Calculated properties

1. bare copper(111), isopropoxodimethylaluminium adsorbed on a full inhibitor layer of acetylacetone (enol) (bound by Hacac → C5H7O2* + ½ H2; 2.7 per nm²), 10 Pa gas pressure, 1.48 nm² cell: transition-state theory on r²SCAN+rVV10 (remark: not checked against measurements; the inhibitors move aside, over an unknown barrier; with estimated vibrations) log10 of the equilibrium fractional coverage by the intact molecule at 250 °C, ignoring reactions -1.3
2. amorphous Si3N4, surface groups: 4.3 NH2/nm² + 4.3 NH/nm², WOCl4 adsorbed, 10 Pa gas pressure, 1.16 nm² cell: transition-state theory on ωB97M-V//r²SCAN+rVV10 (remark: not checked against measurements; includes a surface proton's move; one patch of a glass that a learned potential made; the slab has a lower form) log10 of the equilibrium fractional coverage by the intact molecule at 250 °C, ignoring reactions 0.0
3. bare W(110), Hf(NO3)4 adsorbed on a full inhibitor layer of acetic acid (bound by AcOH → C2H3O2* + ½ H2; 7.4 per nm²), less one molecule per cell,, 1.48 nm² cell, gas at 10 Pa: transition-state theory on rev-vdW-DF2//r²SCAN+rVV10 (remark: not checked against measurements; the adsorbed precursor is ionized, so this holds only at about one per cell; with estimated vibrations) log10 of the equilibrium fractional coverage by the intact molecule at 250 °C, ignoring reactions -4.7
4. amorphous HfO2 with 6.7 OH/nm², H2O adsorbed on a full inhibitor layer of hexanethiol (bound by HexSH + OH* → C6H13S* + H2O; 4.2 per nm²), 10 Pa gas pressure, 1.19 nm² cell: transition-state theory on ωB97M-V//r²SCAN+rVV10 (remark: r2SCAN+rVV10 missed its lab check on layers' densities and losses; one patch of a glass that a learned potential made) log10 of the equilibrium fractional coverage by the intact molecule at 250 °C, ignoring reactions -5.0
5. low-cristobalite SiO2(101) carrying 4.9 single (non-geminal) silanols per nm², MoO2Cl2 adsorbed on a full inhibitor layer of (dimethylamino)trimethylsilane (bound by SiMe3(NMe2) + H* → SiC3H9* + C2H7N; 2.5 per nm²), 10 Pa gas pressure, 1.63 nm² cell: transition-state theory on ωB97M-V//r²SCAN+rVV10 (remark: not checked against measurements; with estimated vibrations) log10 of the equilibrium fractional coverage by the intact molecule at 400 °C, ignoring reactions -10.2
6. clean TiN(100), bis(cyclopentadienyl)ruthenium adsorbed on a full inhibitor layer of acetic acid (bound by AcOH → C2H3O2* + ½ H2; 5.6 per nm²), 10 Pa gas pressure, 1.78 nm² cell: transition-state theory on r²SCAN+rVV10 (remark: not checked against measurements; with estimated vibrations) log10 of the equilibrium fractional coverage by the intact molecule at 250 °C, ignoring reactions -7.9
7. amorphous Al2O3 with 7.2 OH/nm², MoO2Br2 adsorbed on a full inhibitor layer of acetic acid (bound by AcOH + OH* → C2H3O2* + H2O; 5.4 per nm²), 10 Pa gas pressure, 1.11 nm² cell: transition-state theory on HSE06-D3(BJ)//r²SCAN+rVV10 (remark: not checked against measurements; one patch of a glass that a learned potential made; the reference layer relaxed to a lower form; the slab has a lower form; with estimated vibrations) log10 of the equilibrium fractional coverage by the intact molecule at 400 °C, ignoring reactions -6.0
8. bare ruthenium(0001), tetrakis(dimethylamido)titanium adsorbed, 10 Pa gas pressure, 1.01 nm² cell: transition-state theory on optB88-vdW//r²SCAN+rVV10 (remark: not checked against measurements; crowded by its periodic images) log10 of the equilibrium fractional coverage by the intact molecule at 250 °C, ignoring reactions 0.0